[r²SCAN] brookite (TiO2): F_vib(50 K) = 73 meV atom⁻¹, F_vib(100 K) = 72 meV atom⁻¹, F_vib(200 K) = 65 meV atom⁻¹, F_vib(298 K) = 52 meV atom⁻¹, F_vib(600 K) = -23 meV atom⁻¹, F_vib(1000 K) = -178 meV atom⁻¹
[r²SCAN] Li2PbO3 (C2/c): F_vib(50 K) = 55 meV atom⁻¹, F_vib(100 K) = 53 meV atom⁻¹, F_vib(200 K) = 42 meV atom⁻¹, F_vib(298 K) = 23 meV atom⁻¹, F_vib(600 K) = -75 meV atom⁻¹, F_vib(1000 K) = -262 meV atom⁻¹
[r²SCAN] MoPt2-type VPt2: F_vib(50 K) = 28 meV atom⁻¹, F_vib(100 K) = 24 meV atom⁻¹, F_vib(200 K) = 5 meV atom⁻¹, F_vib(298 K) = -26 meV atom⁻¹, F_vib(600 K) = -165 meV atom⁻¹, F_vib(1000 K) = -407 meV atom⁻¹
[r²SCAN] InPO4 (Pnma): F_vib(50 K) = 89 meV atom⁻¹, F_vib(100 K) = 87 meV atom⁻¹, F_vib(200 K) = 79 meV atom⁻¹, F_vib(298 K) = 65 meV atom⁻¹, F_vib(600 K) = -12 meV atom⁻¹, F_vib(1000 K) = -165 meV atom⁻¹
[r²SCAN] LaNi2P2 (I4/mmm): F_vib(50 K) = 35 meV atom⁻¹, F_vib(100 K) = 32 meV atom⁻¹, F_vib(200 K) = 15 meV atom⁻¹, F_vib(298 K) = -13 meV atom⁻¹, F_vib(600 K) = -139 meV atom⁻¹, F_vib(1000 K) = -366 meV atom⁻¹
[r2SCAN+rVV10] AgAuAl2Te4 (I-4): F_vib(50 K) = 24 meV atom⁻¹, F_vib(100 K) = 17 meV atom⁻¹, F_vib(200 K) = -11 meV atom⁻¹, F_vib(298 K) = -51 meV atom⁻¹, F_vib(600 K) = -214 meV atom⁻¹, F_vib(1000 K) = -489 meV atom⁻¹
[r2SCAN+U] Ce(CO3)F (P-62c): F_vib(50 K) = 91 meV atom⁻¹, F_vib(100 K) = 89 meV atom⁻¹, F_vib(200 K) = 79 meV atom⁻¹, F_vib(298 K) = 62 meV atom⁻¹, F_vib(600 K) = -21 meV atom⁻¹, F_vib(1000 K) = -184 meV atom⁻¹
[r2SCAN+U] MnCr2O4 (Fd-3m): F_vib(50 K) = 74 meV atom⁻¹, F_vib(100 K) = 73 meV atom⁻¹, F_vib(200 K) = 67 meV atom⁻¹, F_vib(298 K) = 55 meV atom⁻¹, F_vib(600 K) = -18 meV atom⁻¹, F_vib(1000 K) = -169 meV atom⁻¹
[r2SCAN+rVV10] Al2GeTe (I-42d): F_vib(50 K) = 37 meV atom⁻¹, F_vib(100 K) = 34 meV atom⁻¹, F_vib(200 K) = 16 meV atom⁻¹, F_vib(298 K) = -12 meV atom⁻¹, F_vib(600 K) = -139 meV atom⁻¹, F_vib(1000 K) = -365 meV atom⁻¹
[r²SCAN] ordered Mg0.2Zn0.8S (P3m1): F_vib(50 K) = 40 meV atom⁻¹, F_vib(100 K) = 37 meV atom⁻¹, F_vib(200 K) = 22 meV atom⁻¹, F_vib(298 K) = -3 meV atom⁻¹, F_vib(600 K) = -121 meV atom⁻¹, F_vib(1000 K) = -336 meV atom⁻¹
[r2SCAN+rVV10] Cs3Bi2 (C2/c): F_vib(50 K) = 5 meV atom⁻¹, F_vib(100 K) = -10 meV atom⁻¹, F_vib(200 K) = -57 meV atom⁻¹, F_vib(298 K) = -117 meV atom⁻¹, F_vib(600 K) = -343 meV atom⁻¹, F_vib(1000 K) = -705 meV atom⁻¹
[r2SCAN+rVV10] GaSnON (Pca21): F_vib(50 K) = 63 meV atom⁻¹, F_vib(100 K) = 61 meV atom⁻¹, F_vib(200 K) = 50 meV atom⁻¹, F_vib(298 K) = 31 meV atom⁻¹, F_vib(600 K) = -63 meV atom⁻¹, F_vib(1000 K) = -243 meV atom⁻¹
[r²SCAN] AlRuO4 (P21/c): F_vib(50 K) = 81 meV atom⁻¹, F_vib(100 K) = 81 meV atom⁻¹, F_vib(200 K) = 76 meV atom⁻¹, F_vib(298 K) = 65 meV atom⁻¹, F_vib(600 K) = -1 meV atom⁻¹, F_vib(1000 K) = -142 meV atom⁻¹
[r²SCAN] FeCoAl12 (Amm2): F_vib(50 K) = 47 meV atom⁻¹, F_vib(100 K) = 45 meV atom⁻¹, F_vib(200 K) = 34 meV atom⁻¹, F_vib(298 K) = 14 meV atom⁻¹, F_vib(600 K) = -89 meV atom⁻¹, F_vib(1000 K) = -283 meV atom⁻¹
[r²SCAN] CuAl2CrTi2S8 (Cm): F_vib(50 K) = 47 meV atom⁻¹, F_vib(100 K) = 45 meV atom⁻¹, F_vib(200 K) = 34 meV atom⁻¹, F_vib(298 K) = 13 meV atom⁻¹, F_vib(600 K) = -90 meV atom⁻¹, F_vib(1000 K) = -284 meV atom⁻¹
[r²SCAN] MgPt(BO3)2 (R-3): F_vib(50 K) = 106 meV atom⁻¹, F_vib(100 K) = 105 meV atom⁻¹, F_vib(200 K) = 100 meV atom⁻¹, F_vib(298 K) = 90 meV atom⁻¹, F_vib(600 K) = 31 meV atom⁻¹, F_vib(1000 K) = -97 meV atom⁻¹
[r²SCAN] TiFeRhAl (F-43m): F_vib(50 K) = 47 meV atom⁻¹, F_vib(100 K) = 46 meV atom⁻¹, F_vib(200 K) = 36 meV atom⁻¹, F_vib(298 K) = 17 meV atom⁻¹, F_vib(600 K) = -81 meV atom⁻¹, F_vib(1000 K) = -271 meV atom⁻¹
[r²SCAN] w-BAs: F_vib(50 K) = 82 meV atom⁻¹, F_vib(100 K) = 81 meV atom⁻¹, F_vib(200 K) = 74 meV atom⁻¹, F_vib(298 K) = 62 meV atom⁻¹, F_vib(600 K) = -10 meV atom⁻¹, F_vib(1000 K) = -158 meV atom⁻¹
[r²SCAN] CeAu2Al2 (P4/nmm): F_vib(50 K) = 28 meV atom⁻¹, F_vib(100 K) = 22 meV atom⁻¹, F_vib(200 K) = -2 meV atom⁻¹, F_vib(298 K) = -36 meV atom⁻¹, F_vib(600 K) = -185 meV atom⁻¹, F_vib(1000 K) = -442 meV atom⁻¹
[r²SCAN] AgCuVO4 (Pnma): F_vib(50 K) = 61 meV atom⁻¹, F_vib(100 K) = 59 meV atom⁻¹, F_vib(200 K) = 46 meV atom⁻¹, F_vib(298 K) = 25 meV atom⁻¹, F_vib(600 K) = -76 meV atom⁻¹, F_vib(1000 K) = -266 meV atom⁻¹
[r²SCAN] MnFe6Ge6 (P6/mmm): F_vib(50 K) = 34 meV atom⁻¹, F_vib(100 K) = 31 meV atom⁻¹, F_vib(200 K) = 15 meV atom⁻¹, F_vib(298 K) = -12 meV atom⁻¹, F_vib(600 K) = -137 meV atom⁻¹, F_vib(1000 K) = -363 meV atom⁻¹
[r²SCAN] CaGa2P2 (P63/mmc): F_vib(50 K) = 39 meV atom⁻¹, F_vib(100 K) = 36 meV atom⁻¹, F_vib(200 K) = 22 meV atom⁻¹, F_vib(298 K) = -3 meV atom⁻¹, F_vib(600 K) = -120 meV atom⁻¹, F_vib(1000 K) = -335 meV atom⁻¹
[r²SCAN] La6CrGe2S14 (P1): F_vib(50 K) = 35 meV atom⁻¹, F_vib(100 K) = 32 meV atom⁻¹, F_vib(200 K) = 14 meV atom⁻¹, F_vib(298 K) = -13 meV atom⁻¹, F_vib(600 K) = -140 meV atom⁻¹, F_vib(1000 K) = -368 meV atom⁻¹
[r²SCAN] EuSnF7 (P21): F_vib(50 K) = 49 meV atom⁻¹, F_vib(100 K) = 46 meV atom⁻¹, F_vib(200 K) = 32 meV atom⁻¹, F_vib(298 K) = 8 meV atom⁻¹, F_vib(600 K) = -102 meV atom⁻¹, F_vib(1000 K) = -307 meV atom⁻¹
[r2SCAN+U] SrCo2(AsO4)2 (R-3): F_vib(50 K) = 68 meV atom⁻¹, F_vib(100 K) = 66 meV atom⁻¹, F_vib(200 K) = 55 meV atom⁻¹, F_vib(298 K) = 37 meV atom⁻¹, F_vib(600 K) = -54 meV atom⁻¹, F_vib(1000 K) = -230 meV atom⁻¹
[r²SCAN] LaCrAsO (P4/nmm): F_vib(50 K) = 38 meV atom⁻¹, F_vib(100 K) = 35 meV atom⁻¹, F_vib(200 K) = 18 meV atom⁻¹, F_vib(298 K) = -9 meV atom⁻¹, F_vib(600 K) = -133 meV atom⁻¹, F_vib(1000 K) = -355 meV atom⁻¹
[r²SCAN] CsBO2 (R-3c): F_vib(50 K) = 88 meV atom⁻¹, F_vib(100 K) = 84 meV atom⁻¹, F_vib(200 K) = 67 meV atom⁻¹, F_vib(298 K) = 43 meV atom⁻¹, F_vib(600 K) = -62 meV atom⁻¹, F_vib(1000 K) = -251 meV atom⁻¹
[r2SCAN+U] LiNbO3-type FeScO3: F_vib(50 K) = 67 meV atom⁻¹, F_vib(100 K) = 67 meV atom⁻¹, F_vib(200 K) = 60 meV atom⁻¹, F_vib(298 K) = 46 meV atom⁻¹, F_vib(600 K) = -32 meV atom⁻¹, F_vib(1000 K) = -192 meV atom⁻¹
[r²SCAN] ScHfTaO6 (P42nm): F_vib(50 K) = 68 meV atom⁻¹, F_vib(100 K) = 66 meV atom⁻¹, F_vib(200 K) = 58 meV atom⁻¹, F_vib(298 K) = 42 meV atom⁻¹, F_vib(600 K) = -43 meV atom⁻¹, F_vib(1000 K) = -210 meV atom⁻¹
[r2SCAN+rVV10] Ba2Mn2Sb2O (P63/mmc): F_vib(50 K) = 28 meV atom⁻¹, F_vib(100 K) = 23 meV atom⁻¹, F_vib(200 K) = 0.0 meV atom⁻¹, F_vib(298 K) = -34 meV atom⁻¹, F_vib(600 K) = -182 meV atom⁻¹, F_vib(1000 K) = -436 meV atom⁻¹
[r²SCAN] Ag2In2GeO6 (C2/m): F_vib(50 K) = 60 meV atom⁻¹, F_vib(100 K) = 57 meV atom⁻¹, F_vib(200 K) = 45 meV atom⁻¹, F_vib(298 K) = 24 meV atom⁻¹, F_vib(600 K) = -75 meV atom⁻¹, F_vib(1000 K) = -262 meV atom⁻¹
[r2SCAN+U] CoMn2SiO4 (Cm): F_vib(50 K) = 66 meV atom⁻¹, F_vib(100 K) = 64 meV atom⁻¹, F_vib(200 K) = 54 meV atom⁻¹, F_vib(298 K) = 35 meV atom⁻¹, F_vib(600 K) = -58 meV atom⁻¹, F_vib(1000 K) = -236 meV atom⁻¹